Sb substitution for Si at the (131) TB of C54 TiSi2, Si-site substitution at a distance of 2.7 Å from the boundary plane, 0.73 nm² per solute atom, lattice parameters ordered a < b < c | r2SCAN meta-GGA (remark: not checked against measurements) | segregation energy from a substitutional site in bulk TiSi2 (negative if bound): 0.19 eV
S substituting for Si at the coincidence interface of C54 TiSi2(001) with Si-terminated 3C-SiC(111), one solute atom per 0.59 nm², matched at 3:7 surface cells, rotated by 10.7°, SiC strained by 1.6% and 1%, with a the shortest axis and c the longest | RPBE (remark: not checked against measurements; an idealized interface, with no sites tried inside the SiC) | segregation energy from a substitutional site in bulk TiSi2 (negative if bound) (most stable site): -0.53 eV